NaHf2N3 (P-3m1) by PBEsol -> bulk modulus 143 GPa
C24Cl16N2 (P21/c) by rVV10 -> energy of formation -0.1 eV per atom
BaBiSbO6 (P312) by r2SCAN -> bulk modulus 87 GPa
BaMgAgGa (R3m), +3.6% strain applied along the [0001] axis by LDA -> density of states within about 0.2 eV of the Fermi level 0.649 states/eV per atom, mean Fermi velocity 3.732 10⁵ m/s
AuPd2CuSn2 (P3m1) by r²SCAN+D3(BJ)+SOC -> density of states within about 0.2 eV of the Fermi level 0.283 states/eV per atom
CsRbRuCl4Br2 (I-4m2) by PBEsol -> transverse speed of sound in a polycrystal 1.285 km/s, elastic Debye temperature 138.8 K
Ta2As2SO (P-1) by MACE-MPA-0 (machine-learned potential) (remark: doubtful: it relaxed to a cell whose proportions differ from the given one's by over 8%; without LO-TO splitting) -> top optical phonon 550 cm⁻¹
Mg3TeSe2 (Immm), (010)-plane biaxial strain: +2%, cell clamped out of plane by GLLB-SC -> calculated band gap 2.4 eV